According to r2SCAN+rVV10, a PtAs2(100)/PtP2(100) stack has a separation work of 3.39 J m-2, a minimum atom–atom distance between film and substrate of 2.41 Å and an interface dipole of -0.0846 eV.
At the r²SCAN level, Ta on BP(001) shows an interfacial energy of 0.225 J m-2.
According to r2SCAN+rVV10, an Al5C3N(0001)/TiO2(110) [P4_2/mnm] stack has a separation work of 0.933 J m-2, a minimum atom–atom distance between film and substrate of 1.91 Å and an interface dipole of -0.700 eV.
At the r2SCAN+rVV10 level, a BiGaO3(001)/Cu2ZnSnS4(100) stack shows a minimum atom–atom distance between film and substrate of 1.92 Å.